OH⁻ formation from AsO(OH) by gas-phase DEA with loss of neutral AsO by CCSD(T)//ωB97X-D3(BJ) (remark: not checked against measurements) -> reaction threshold energy from thermochemistry at 0 K 2.16 eV
gas-phase dissociative ionization e⁻ + BCl2(OiPr) → BCl2 + OiPr⁺ (rearranged) + 2 e⁻ by ωB97M-V//ωB97X-D3(BJ) (remark: not checked against measurements) -> reaction threshold energy from thermochemistry at 0 K 11.52 eV
gas-phase dissociative ionization e⁻ + AlMe2(OiPr) → AlMe(OiPr)⁺ + CH3 + 2 e⁻ by ωB97M-V//ωB97X-D3(BJ) (remark: not checked against measurements) -> reaction threshold energy from thermochemistry at 0 K 9.77 eV
the gas-phase dissociative electron attachment e⁻ + Al(O2CH)3 → Al(O2CH)2 + O2CH⁻ by CCSD(T)//ωB97X-D3(BJ) (remark: not checked against measurements) -> reaction threshold energy from thermochemistry at 0 K 2.58 eV
dissociative attachment process e + YF2 → F⁻ + YF in the gas phase by CCSD(T)//ωB97X-D3(BJ) (remark: not checked against measurements) -> reaction threshold energy from thermochemistry at 0 K 2.84 eV
the gas-phase dissociative electron attachment e⁻ + TiF3(NH2) → TiF3 + NH2⁻ by CCSD(T)//ωB97X-D3(BJ) (remark: not checked against measurements) -> reaction threshold energy from thermochemistry at 0 K 2.90 eV
electron-induced heterolytic cleavage CHF2I → CF2I⁺ + H⁻ in the gas phase by PBE0-D3(BJ)//ωB97X-D3(BJ) (remark: not checked against measurements) -> reaction threshold energy from thermochemistry at 0 K 11.56 eV
the gas-phase dissociative electron attachment e⁻ + TiH2F2 → TiH2F⁻ + F by ωB97M-V//ωB97X-D3(BJ) (remark: not checked against measurements) -> reaction threshold energy from thermochemistry at 0 K 4.81 eV
fragmentation of a free SbO molecule into atomic antimony and the O⁻ anion upon electron capture by B2GP-PLYP-D3(BJ)//ωB97X-D3(BJ) (remark: not checked against measurements) -> reaction threshold energy from thermochemistry at 0 K 2.88 eV
electron-induced heterolytic cleavage GeOCl → GeO⁺ + Cl⁻ in the gas phase by PBE0-D3(BJ)//ωB97X-D3(BJ) (remark: not checked against measurements) -> reaction threshold energy from thermochemistry at 0 K 8.79 eV
gas-phase dissociative electron attachment e⁻ + Zr(OMe)4(CO) → Zr(OMe)4⁻ + CO by B2GP-PLYP-D3(BJ)//ωB97X-D3(BJ) (remark: not checked against measurements) -> reaction threshold energy from thermochemistry at 0 K 0.73 eV
the gas-phase dissociative ionization e⁻ + tBuCOOH → (CH3)3CCO⁺ + OH + 2 e⁻, parent molecule: pivalic acid by PBE0-D3(BJ)//ωB97X-D3(BJ) -> reaction threshold energy from thermochemistry at 0 K 11.05 eV
gas-phase dissociative ionization e⁻ + BBr3(thf) → BBr3 + THF⁺ + 2 e⁻, thf: tetrahydrofuran by B2GP-PLYP-D3(BJ)//ωB97X-D3(BJ) (remark: not checked against measurements) -> reaction threshold energy from thermochemistry at 0 K 10.17 eV
gas-phase dissociative ionization e⁻ + RuCpCl(CO) → RuCpCl⁺ + CO + 2 e⁻ by PBE0-D3(BJ)//ωB97X-D3(BJ) (remark: not checked against measurements) -> reaction threshold energy from thermochemistry at 0 K 9.28 eV
gas-phase dissociative ionization e⁻ + disilazane → NSi2H6⁺ (rearranged) + H + 2 e⁻ by PBE0-D3(BJ)//ωB97X-D3(BJ) (remark: not checked against measurements) -> reaction threshold energy from thermochemistry at 0 K 10.37 eV
the gas-phase dissociative electron attachment e⁻ + ZrCpCl3 → ZrCpCl2 + Cl⁻ by B2GP-PLYP-D3(BJ)//ωB97X-D3(BJ) (remark: not checked against measurements) -> reaction threshold energy from thermochemistry at 0 K 1.28 eV